| formula | theory | result |
|---|---|---|
| P212121 GeF2(101) on P63mc GaN(10-10) | r²SCAN+rVV10 with HSE06 band edges | valence band offset (GeF2 relative to GaN) -0.625 eV; conduction band offset (GeF2 relative to GaN) 1.32 eV |
| Fm-3m Au(111) on C2/c ZnSiO3(100) | r²SCAN+rVV10 | d_min (film–substrate) 2.55 Å; interface dipole potential step ΔV 0.00125 eV |
| monoclinic Ga2Se3(010) on top of cubic LaAlO3(110) | r²SCAN+rVV10 | ideal work of separation 1.26 J/m²; d_min (film–substrate) 1.87 Å; interface dipole potential step ΔV 0.731 eV |
| tetragonal Ga2AsP(100) [zincblende (110)] on top of monoclinic Ga2O3(100) | r²SCAN+rVV10 | ideal work of separation 0.621 J/m²; d_min (film–substrate) 2.00 Å; interface dipole potential step ΔV 0.325 eV |